Computed values

When LiMgCd2ZnAlS6 (space group P1, No. 1) is calculated with r²SCAN+rVV10, the mean atomic volume is 21.8 Å³/atom.
When Si on P's site in KMgP (space group P4/nmm) is calculated with DFT-r2SCAN, the room-temperature spectral width of the acceptor emission is 0.33 eV and the HR factor of the defect is 9.9.
We ran DFT-r2SCAN on the (11-26) surface plane of Ag7Mo4O16 (space group R-3m, No. 166) (slab: large) and found that its fluorine adsorption energy calculated with the r²SCAN functional is 0.67 eV.
When Y7MoSi8O28 (space group P1, No. 1) is calculated with DFT-r2SCAN, the mean atomic volume is 12.7 Å³/atom.
We ran DFT-r2SCAN on La4Ru12Rh3SbAs48 (space group R-3, No. 148) and found that its ΔE_f is -0.54 eV atom⁻¹.
When the (110) surface plane of Th3Pd3Sb4 (space group I-43d, No. 220) is calculated with DFT-r2SCAN, the γ_surf is 1.28 J/m^2.
When Ti14V8SiCH3Se42 (space group R3, No. 146) is calculated with r²SCAN+rVV10, the mean atomic volume is 22.3 Å³/atom.
When Cu2Ti5O12 (space group P21/c, No. 14) is calculated with r²SCAN+U+rVV10, the maximum local magnetic moment is 0.66 Bohr magnetons and the magnetic energy difference ΔE = E_other − E_FM (lowest-energy other order) is -27 meV per magnetic atom.
When Ta2NbW2Re4 (space group I4/mmm, No. 139) is calculated with DFT-r2SCAN, the calculated bandgap energy is 0.00 eV.
When La12H(NH)(NH2)3As10 (space group P1, No. 1) is calculated with r²SCAN+D4, the ΔE_f is -1.34 eV atom⁻¹.
We ran r²SCANh on TlAg8Mg16Ga7S32 (space group P-42m, No. 111) and found that its theoretical density is 3.46 g cm⁻³.
We ran DFT-r2SCAN on Co4Ga3Ge (space group R-3m, No. 166) and found that its bulk modulus is 184 GPa.
When V2W15In2 (space group P4/mmm, No. 123) is calculated with DFT-r2SCAN, the mean atomic volume is 16.7 Å³/atom.
We ran DFT-r2SCAN on the (110) surface of TaPd2 (space group I4/mmm) and found that its work function is 4.81 eV.
When Pd5Pb (space group P-3m1, No. 164) is calculated with DFT-r2SCAN, the bulk modulus is 157 GPa.
We ran r²SCAN+rVV10 on NiSc2RuTe2 (space group I-42d) and found that its modulus of rigidity is 61 GPa and its modulus of elasticity is 156 GPa.
When the (010) surface plane of PbPoO3 (space group P21/c, No. 14) is calculated with DFT-r2SCAN, the ionization potential is 5.21 eV.
We ran DFT-r2SCAN on ZrMnSi (space group Pnma, No. 62) and found that its magnetic moment per atom is 0.00 μB/atom.
We ran GW (G₀W₀@r²SCAN) on Ga2ZrSe4 (space group P3m1, No. 156) (start: r²SCAN) and found that its calculated bandgap energy is 1.53 eV.
We ran DFT-HSE06 on zirconium(IV) chloride (space group P2/c, No. 13) and found that its calculated bandgap energy is 4.78 eV.
When the (101) surface of LiBN (space group Immm) is calculated with r²SCAN+rVV10, the γ_surf is 0.68 J/m^2.
We ran DFT-r2SCAN on the (10-1) surface of Sr2CaWO6 (space group P21/c) and found that its γ_surf is 1.20 J/m^2.
We ran DFT-r2SCAN on the (10-10) surface plane of TiNiRh2 (space group P63/mmc, No. 194) and found that its work function is 4.54 eV.
When Rb5Ti4O6F9 (space group Cm) is calculated with DFT-HSE06, the mean atomic volume is 14.9 Å³/atom.
When SrIrO4 (space group C2/c) is calculated with DFT-r2SCAN, the maximum local magnetic moment is 0.92 Bohr magnetons, the μ_0M_s is 0.00 T and the magnetic energy difference ΔE = E_other − E_FM (lowest-energy other order) is -146 meV per magnetic atom.
When Tc3Ge5 (space group P-4n2, No. 118) is calculated with DFT-r2SCAN, the maximum local magnetic moment is 0.56 Bohr magnetons, the μ_0M_s is 0.09 T, the spin polarization ratio at the Fermi energy (absolute value) is 78 % and the magnetic energy difference ΔE = E_other − E_FM (lowest-energy other order) is 6 meV per magnetic atom.
We ran DFT-r2SCAN on YCuSeS (space group Pnma, No. 62) and found that its magnetic moment per atom is 0.00 μB/atom.
We ran DFT-r2SCAN on Li2Sm2Ge3 (space group Cmcm) and found that its modulus of rigidity is 53 GPa and its modulus of elasticity is 127 GPa.
When the (100) surface plane of CaMo2SiO4(PO4)2 (space group C2/c, No. 15) is calculated with r²SCAN+rVV10 (remark: may be polar), the γ_surf is 1.20 J/m^2.
We ran DFT-r2SCAN on Ca7Al (space group P4/mmm, No. 123) and found that its mean atomic volume is 38.3 Å³/atom.
When the (001) surface plane of LiBa2Sn (space group Pnma, No. 62) is calculated with PET-MAD, the E_ads(N2, molecular) (MLIP energies and geometries) is -1.33 eV.
When tricopper antimonide (space group P-3, No. 147) is calculated with a learned potential, on a structure that the potential relaxed and DFT didn't, the equilibrium volume V_0 from ML force field relaxation only (no DFT relaxation) is 16.38 Å³/atom, the MLFF formation energy E_form of the MLFF-optimised structure without DFT re-optimisation is 0.104 eV atom⁻¹ and the MLIP energy above competing phases (MLIP-relaxed structure, no DFT relaxation) is 144 meV atom⁻¹. Experiment gives Cu3Sb (phase not stated) a formation enthalpy of -2.5 kcal/mol (298 K).